Calculated properties

Q: What does ωB97M-V//ωB97X-D3(BJ) give for the reaction FeCl2(CO)2(g) + e⁻ → FeCl2(CO)⁺(g) + CO(g) + 2e⁻ (remark: not checked against measurements)?
A: The thermochemical reaction threshold ΔE(0 K) is 10.15 eV.

Q: What does B2GP-PLYP-D3(BJ)//ωB97X-D3(BJ) give for the gas-phase dissociative electron attachment e⁻ + WO2(OH)(OtBu) → WO2(OH) + OtBu⁻ (remark: not checked against measurements)?
A: The thermochemical reaction threshold ΔE(0 K) is 3.22 eV.

Q: What does B2GP-PLYP-D3(BJ)//ωB97X-D3(BJ) give for dissociative ionization of gas-phase GaH(OH) by electron impact to give Ga(OH)⁺ + H + 2e⁻ (remark: not checked against measurements)?
A: The thermochemical reaction threshold ΔE(0 K) is 10.56 eV.

Q: What does ωB97M-V//ωB97X-D3(BJ) give for the gas-phase dissociative electron attachment e⁻ + RhCp(CO)(N2) → Rh(CO)(N2) + Cp⁻ (remark: not checked against measurements)?
A: The thermochemical reaction threshold ΔE(0 K) is 1.28 eV.